Calculated properties

| Crystal | Case | Method | Remark | Initial-state Bader charge of O (no core hole) [e] | Bader charge on O in the core-hole state, including the charge of the hole [e] |
|---|---|---|---|---|---|
| SiO2(101) (α-cristobalite, OSiMe3: 2.4 nm⁻², OH: 2.4 nm⁻²) | surface O atom (bonded to H and Si, and to Al of the adsorbate; 3.3 Å below the adsorbate-free surface's top heavy atom) beside intact adsorbed AlMe2(OiPr), surface coverage 0.61 nm⁻² | r2SCAN on r2SCAN+rVV10 geometries | one of several forms of this termination | -1.53 | -0.94 |